Calculated properties

Calculations on RuSn2 (I4/mcm) with WC yield a DOS within ~0.4 eV of EF of 0.694 states/eV per atom. Calculations on Li6PO5Br (No. 216) with HSE yield a calculated width of the largest electronic gap close to EF of 7.076 eV and a calculated energy gap between occupied and unoccupied states of 7.076 eV. With r²SCAN, we obtain for a zinc substitutional on gold (Zn_Au) in Pt9AuCu2 (No. 123) (1/4 substitution) an a of 3.892 Å, a c-axis length of 11.72 Å, an average of the 12 shortest interatomic distances from the doping site of 2.764 Å and a relative variation of the volume per atom of -0.550 %. With N12-SX, we obtain for Rb4SeTe (No. 166) a calculated energy gap of 2.53 eV.